- γ-silicon nitride, In at the Si position (In_Si) (6-fold site), substitution level 1/12: PBE+D3 (remark: doubtful) total spin magnetic moment of the cell 0.455 μ_B, largest atomic spin magnetic moment 0.085 μ_B
- Sc5InN6 (P2/m), neutral Sc vacancy (site 2 of 3), 24-atom cell: r²SCAN+D3(BJ)-ATM (remark: doubtful: the moment doesn't fit the electron count, so bands are partly filled on this k-mesh) total spin magnetic moment of the cell 2.124 μ_B, largest atomic spin magnetic moment 0.354 μ_B